Task: estimate the r²SCAN molecular dynamics result for a recoiling Si atom in Si2N2O (sinoite structure, axes c < b < a, bonded to 3 N and 1 O, 200-atom cell at 0 K, kicked about 3° off [010], 31° from pointing at a bonded neighbour, on a line that passes 0.9 Å from the N atom 1.5 Å ahead) (remark: this method missed its lab check in oxides).
Answer: threshold displacement energy (for any lasting damage) 49.1 eV and threshold displacement energy (for a Frenkel pair, not necessarily of the struck atom) 49.1 eV